Computed values

When Rh9CoMg2 (P4/mmm) is calculated with r2SCAN, the formation energy is -0.12 eV per atom.
We ran r2SCAN+U+rVV10 on FeAs4F18 (P21/c) and found that its formation energy is -2.32 eV per atom.
We ran r2SCAN on La2ZnO2 (I4/mmm) and found that its formation energy is -2.49 eV per atom.
When AgCuPtPd (R3m) is calculated with r2SCAN, the formation energy is -0.09 eV per atom.
When SnCoO3 (R-3) is calculated with r2SCAN+U, the formation energy is -1.65 eV per atom.
We ran r2SCAN on Cu3Hf5 (P4/mmm) and found that its formation energy is -0.13 eV per atom.
When TiCuGa (Immm) is calculated with r2SCAN, the formation energy is -0.34 eV per atom.
We ran r2SCAN+rVV10 on C12H32Au2Cl8N2O6 (P-1) and found that its formation energy is -0.46 eV per atom.
We ran r2SCAN+U on Nd3MoO7 (P212121) and found that its formation energy is -3.27 eV per atom.
When C11H9AuCl3N (P-1) is calculated with r2SCAN+rVV10, the formation energy is -0.10 eV per atom.
When Al8Ga2Cr (C2/m) is calculated with r2SCAN, the formation energy is -0.01 eV per atom.
We ran r2SCAN on Sn3InLa5 (P63/mcm) and found that its formation energy is -0.79 eV per atom.